Calculated properties

We ran r²SCAN with HSE06 band edges on As on S's site in Cu3PS4 [Pmn21] (site 4b at 0.24 0.67 0.62) and found that its (1-/0) level relative to the valence band maximum is 0.33 eV and its (1-/0) level's depth below the conduction band minimum is 1.91 eV.
We ran DD-RSH-CAM on N on O's site in Pb3ZrTi2O9 [Pmm2] (site 1c at 0.5 0 0.65) and found that its (2+/3+) level relative to the valence band maximum is 0.40 eV and its (2+/3+) level's depth below the conduction band minimum is 3.55 eV.
We ran HSE06 hybrid DFT on Si replacing Al in Al₂SbAs [I4̄2d, no. 122] and found that its (0/1+) level relative to the valence band maximum is 1.76 eV, its (0/1+) level's depth below the conduction band minimum is 0.07 eV, its (1-/0) level relative to the valence band maximum is 1.81 eV and its (1-/0) level's depth below the conduction band minimum is 0.02 eV.
We ran HSE06 hybrid DFT on Cl on S's site in Ag8GeS6 [Pna21] (site 4a at 0.12 0.27 -0.01) and found that its (0/1+) level relative to the valence band maximum is 1.52 eV and its (0/1+) level's depth below the conduction band minimum is 0.01 eV.